## Ca6Se3TeS2 (space group C2/m, #12)
HSE06 hybrid DFT results
calculated VBM–CBM gap: 2.9 eV

## ordered Mg0.75Zn0.25Se (space group R-3m, #166)
GGA-PBEsol results
elastic tensor component C13: 39.56 GPa
elastic tensor component C33: 127.9 GPa
elastic tensor component C44: 40.71 GPa
Hill-averaged Poisson ratio: 0.252
polycrystalline P-wave velocity: 5.095 km/s
polycrystalline transverse sound velocity: 2.935 km/s

## ThRbCsGeS4 (space group P2/m, #10)
GGA-PBEsol results
E_f: -1.3 eV atom⁻¹

## Li2SiSSe2 (space group Cmc2_1, #36)
PET-OMAD-S (machine-learned potential) results
average volume per atom: 21 Å³/atom

## ordered Zn0.25Hg0.75S0.25Se0.5Te0.25 (space group Pmm2, #25)
r2SCAN meta-GGA results
mean Zn–neighbor distance (4 nearest neighbors): 2.452 angstrom

## ZrHfCO (space group R3m, #160)
vdW-DF-cx results
E_f: -1.9 eV atom⁻¹

## V2NbHfC4 (space group Cmmm, #65)
r2SCAN meta-GGA results
average volume per atom: 11 Å³/atom

## AlAsSiSe (space group P3m1, #156), ε = +2% along [11-20], all other strain components zero
optB88-vdW results
total energy per atom referenced to zero strain: 3.353 meV per atom
σ_uniaxial (tensile > 0): 2.142 GPa